Computed values

Task: estimate the GGA-PBEsol result for RuRh2Pt (P4mm).
Answer: volume 13.9 Å³ per atom

Q: What does HSE give for the ordered In<sub>0.5</sub>Al<sub>0.5</sub>As<sub>0.5</sub>Sb<sub>0.5</sub> (11-20) surface (R3m) (d<sub>slab</sub> = 4.3 Å)?
A: The mean distance to the nearest neighbour is 2.560 Å, the distance between the film's outermost nuclei is 3.199 Å and the shortest distance between two atoms is 2.396 Å.

Q: What does HSE give for the SrRhGe<sub>3</sub> (100) surface (I4mm) (d<sub>slab</sub> = 8.8 Å)?
A: The density of states within about 0.2 eV of the Fermi level is 0.454 states/eV per atom.

Q: What does r²SCAN give for RuNi3Pt2 (Amm2)?
A: The volume is 13.0 Å³ per atom.

Q: What does GGA-PBEsol give for Rb<sub>2</sub>KCoH<sub>6</sub> (Fm-3m) (remark: without LO-TO splitting)?
A: The top optical phonon is 1808 cm⁻¹.

Task: estimate the PET-OMat-S (machine-learned potential) result for the (010) surface of NbTi5C6 (C2/m) (4.6 Å film).
Answer: surface energy 3.44 J/m²

Q: What does N12 give for Ta<sub>2</sub>Nb<sub>2</sub>MoP<sub>5</sub> (P-6m2)?
A: The density of states within about 0.4 eV of the Fermi level is 0.317 states/eV per atom.

Q: What does PET-OMAD-S (machine-learned potential) give for Ta2Ru3IrAl2 (P4mm)?
A: The elastic constant C44 is 121.6 GPa, the Poisson's ratio (Hill average) is 0.322, the longitudinal speed of sound in a polycrystal is 5.234 km/s, the transverse speed of sound in a polycrystal is 2.681 km/s and the elastic Debye temperature is 367.1 K.

Q: What does DFT-LDA give for a sheet of ZrSeTe (P63mc) (1 layer)?
A: The density of states within about 0.2 eV of the Fermi level is 0.253 states/eV per atom.

Task: estimate the HSE result for a neutral tantalum vacancy in TiTaAl<sub>4</sub> (I-4m2) (24-atom supercell, referenced to the pure elements) (remark: doubtful: it includes the strain energy of another functional's geometry).
Answer: defect formation energy 1.01 eV

Q: What does r²SCAN give for Sr2PtZn (P21/m)?
A: The calculated band gap is 0.00 eV.

Task: estimate the r2SCAN+D3(BJ) result for neutral interstitial helium in MgTe (R-3m) (supercell size: 28 atoms).
Answer: largest shift of a host atom 0.064 Å

Task: estimate the r²SCAN result for ordered Cd<sub>0.8</sub>Zn<sub>0.2</sub>Se<sub>0.2</sub>Te<sub>0.8</sub> (Cm).
Answer: energy of formation -0.60 eV per atom

Task: estimate the HSE result for the Ga<sub>4</sub>AlN<sub>2</sub>P<sub>3</sub> (11-20) surface (R3m) (d<sub>slab</sub> = 7.2 Å).
Answer: electron affinity 3.94 eV

Q: What does DFT-LDA give for MgZnSe2 (Cmmm)?
A: The calculated band gap is 1.59 eV.

Q: What does r²SCAN give for a slab model of the (100) surface of FeIr<sub>2</sub>Rh (film thickness ca. 8 Å, Miller indices {110} referred to the underlying tetragonal lattice)?
A: The net moment is 0.96 μB per atom.